* Pb3GeSe4 (space group P4/mmm): LDA elastic constant C44 20.39 GPa, νH 0.255, longitudinal acoustic velocity (polycrystalline average) 3.643 km s⁻¹, isotropic aggregate VS 2.091 km s⁻¹, Debye temperature from elastic constants 234.4 K
* TiSn3O8 (space group Immm), -4.5% uniaxial strain along [100], other dimensions held: HSEsol calculated bandgap energy 3.85 eV
* vacancy-ordered double perovskite K2PtBr6 (space group Fm-3m), at 2 GPa: GLLB-SC electron effective mass m* 0.40 m_0
* ZrTi3Si4 (space group Pmmm): LDA formation energy -0.60 eV/atom
* Al5As4Sb (space group R3m): MACE-MPA-0+D3(BJ) (machine-learned potential) elastic constant C44 28.81 GPa
* LiNi3Cu3Sn (space group Amm2): r2SCAN+rVV10 density of states within about 0.2 eV of the Fermi energy 0.481 states/eV per atom
* TaMo3S8 (space group Imm2), +1.5% equibiaxial strain in (010): rev-vdW-DF2 density of states within about 0.4 eV of the Fermi energy 0.276 states/eV per atom, strain energy 6.114 meV/atom, average in-plane stress (tensile positive) 3.754 GPa
* Ta2Nb3P5 (space group C2/m): SevenNet-l3i5 (machine-learned potential) formation energy -0.70 eV/atom
* Co2Ag3Cu (space group P2/m), shear strain of +1.5% between the [100] and [010] directions: PBEsol density of states within about 0.2 eV of the Fermi energy 0.919 states/eV per atom, spin polarization near EF -67.28 %, maximum atom-resolved spin moment 1.720 Bohr magnetons, strain energy 0.545 meV/atom, tangential stress 0.824 GPa
* β-silver aluminum oxide, +2.4% equibiaxial strain in (010), other strain components zero: PBEsol (remark: doubtful) εs 11.4
* B3AlP4 (space group P-4m2): PET-OMAD-S+D3(BJ) (machine-learned potential) mean atomic volume 13.1 A^3/atom
* WMoO6 (space group Imma): optB88-vdW mean atomic volume 14.2 A^3/atom
* bismuth antimonate (BiSbO4) (space group Cmmm): GW (G0W0@PBE) calculated bandgap energy 1.70 eV
* Cd5SeTe4 (space group R3m): bond-order (force field) elastic constant C44 15.43 GPa
* TiF2Cl2 (space group Cmmm), -1% equibiaxial strain in (010): r2SCAN calculated bandgap energy 1.45 eV
* L12 Pd3Au, +2% equibiaxial strain in (110): PBEsol mean atomic volume 15.5 A^3/atom
* ScGaO3 (space group R32), in the unit cell of ScAlO3: SevenNet-l3i5 (machine-learned potential) (remark: without LO-TO splitting) highest-frequency Γ mode without LO–TO splitting 688 1/cm
* YNbO4 (space group P-4m2), at 6 GPa: GW (G0W0@PBE) calculated bandgap energy 2.93 eV [expt.: YNbO4 (C2/c) at ambient pressure: optical gap 4.3 eV (luminescence excitation spectrum)]
* AgCuAl (space group Imm2), at 3 GPa: vdW-DF mean atomic volume 15.0 A^3/atom
* InB3O6 (space group C2): MACE-MPA-0 (machine-learned potential) mean atomic volume 12.5 A^3/atom
* stage-2 lithiated graphite (LiC12), +2.4% axial strain along [1-100] at fixed cross-section: PBE+D3(BJ) density of states within about 0.4 eV of the Fermi energy 0.129 states/eV per atom, strain energy 14.57 meV/atom, σ_uniaxial (tensile > 0) 22.50 GPa
* KLaC2O6 (space group Cm): rSCAN calculated bandgap energy 4.66 eV
* CaSnBi2 (space group P4/mmm): PBEsol+D3(BJ) (remark: doubtful: it includes the strain energy of another functional's geometry) formation energy -0.48 eV/atom
* aktashite (Cu6Hg3As4S12): HSEsol calculated minimum direct energy gap 1.280 eV
* BaSnPb2O6 (space group P4/mmm): MACE-MPA-0 (machine-learned potential) frequency of the lowest Γ-point optical mode (negative values denote imaginary frequencies) -222.2 1/cm
* α-Ga4GeO8: rSCAN calculated bandgap energy 2.93 eV
* IrCo3 (space group P-6m2), -2% biaxial strain in the (0001) plane: LDA magnetic moment 1.10 μ_B/atom
* Ti3V3C2N4 (space group C2/m), +1.2% equibiaxial strain in (001): GFN1-xTB (tight binding) strain energy 3.681 meV/atom, average in-plane stress (tensile positive) 4.870 GPa
* Cd2Sn2STe3 (space group Pmmm): PET-MAD-S 1.6 (machine-learned potential) frequency of the lowest Γ-point optical mode (negative values denote imaginary frequencies) -72.78 1/cm
* rutile germania (space group P4_2/mnm), +1% equibiaxial strain in (001): PBE strain energy 1.758 meV/atom, average in-plane stress (tensile positive) 3.084 GPa
* Al3P2As (space group Imm2): PBEsol (remark: doubtful) electron effective mass m* 0.32 m_0
* Sn2GeSi5 (space group Pm), +1.5% equibiaxial strain in (100): LDA strain energy 5.047 meV/atom, average in-plane stress (tensile positive) 2.265 GPa